| crystal | space group | case | functional | remark | result |
|---|---|---|---|---|---|
| AgSbSn | No. 156 | (0001)-plane biaxial strain: +1%, cell clamped out of plane | PBEsol | - | density of states within about 0.2 eV of the Fermi level 0.465 states/eV per atom; mean Fermi velocity 9.490 10⁵ m/s; energy relative to the unstrained cell 1.914 meV/atom; mean in-plane stress, positive in tension 1.252 GPa |
| CoCuNbNi | No. 47 | - | r²SCAN | - | density of states within about 0.2 eV of the Fermi level 1.208 states/eV per atom; mean Fermi velocity 2.212 10⁵ m/s; shear modulus (Hill average) 51.84 GPa; Young's modulus (Hill average) 143.8 GPa; Poisson's ratio (Hill average) 0.387; longitudinal speed of sound in a polycrystal 5.531 km/s |
| MoN2Ta | No. 187 | - | PBEsol | - | density of states within about 0.2 eV of the Fermi level 0.445 states/eV per atom; mean Fermi velocity 4.905 10⁵ m/s; shear modulus (Hill average) 200.1 GPa; Young's modulus (Hill average) 507.5 GPa; elastic constant C11 638.8 GPa; elastic constant C12 190.1 GPa |
| Au2BiSn | No. 59 | - | PBEsol | doubtful: the average over energy may be far from the value at the Fermi level itself, and can even change the other way | density of states within about 0.2 eV of the Fermi level 0.425 states/eV per atom |
| GaN2NiTi4 | No. 187 | -1.5% axial strain in the [1-100] direction | r²SCAN | - | density of states within about 0.2 eV of the Fermi level 0.656 states/eV per atom; energy relative to the unstrained cell 2.016 meV/atom; uniaxial stress, positive in tension -3.696 GPa |
| Li3S4Sb | No. 139 | at 3 gigapascals | r2SCAN+D4 | doubtful: the average over energy may be far from the value at the Fermi level itself, and can even change the other way | density of states within about 0.2 eV of the Fermi level 0.447 states/eV per atom |
| Co4Fe4NiPt | No. 38 | at 15 gigapascals | PBEsol | doubtful | density of states within about 0.2 eV of the Fermi level 1.268 states/eV per atom; spin polarisation near the Fermi level -3.00 % |
| CuInSn6 | R-3 | -1.2% uniaxial strain along [1-100] | r²SCAN | - | density of states within about 0.2 eV of the Fermi level 0.480 states/eV per atom; energy relative to the unstrained cell 0.258 meV/atom; uniaxial stress, positive in tension -0.288 GPa |
| MgAu2Ga | P63/mmc | - | PBEsol | - | density of states within about 0.2 eV of the Fermi level 0.219 states/eV per atom |
| YHfPt6 | P4/mmm | - | HSE06 | - | density of states within about 0.2 eV of the Fermi level 0.339 states/eV per atom |
| C11b AlCr2 | No. 139 | -2% axial strain in the [100] direction | r2SCAN+rVV10 | - | density of states within about 0.2 eV of the Fermi level 0.776 states/eV per atom; mean Fermi velocity 3.042 10⁵ m/s; energy relative to the unstrained cell 5.054 meV/atom; uniaxial stress, positive in tension -6.748 GPa |
| MgMn3SSe3 | No. 156 | at the lattice parameters of MgZn3SSe3 | PBEsol | - | density of states within about 0.2 eV of the Fermi level 0.421 states/eV per atom; spin polarisation near the Fermi level -51.09 %; largest spin moment on one atom 4.234 μB |
| MnGa2 | P4/mmm | - | r²SCAN | - | density of states within about 0.2 eV of the Fermi level 0.404 states/eV per atom; mean Fermi velocity 6.100 10⁵ m/s; spin polarisation near the Fermi level -13.01 %; shear modulus (Hill average) 57.68 GPa; Young's modulus (Hill average) 143.2 GPa; elastic constant C11 203.3 GPa |
| MnP-type NiSi | No. 62 | [001], [100] shear strain component = +5.4% | OFR2 | - | density of states within about 0.2 eV of the Fermi level 0.276 states/eV per atom; energy relative to the unstrained cell 15.59 meV/atom; shear stress 7.719 GPa |
| Bi2Cr2Ra | No. 139 | - | EV93 | - | density of states within about 0.2 eV of the Fermi level 0.571 states/eV per atom; largest spin moment on one atom 3.565 μB |
| Al5CoFe4 | No. 123 | - | BEEF-vdW | - | density of states within about 0.2 eV of the Fermi level 0.970 states/eV per atom; spin polarisation near the Fermi level -71.09 %; largest spin moment on one atom 0.744 μB |